First-principles data

crystal  space group  method  mean shift of ¹³C [ppm]
potassium ethanedioate  No. 55  an NMR calculation (GIPAW in r²SCAN-L, calibrated on measured shifts)  168.1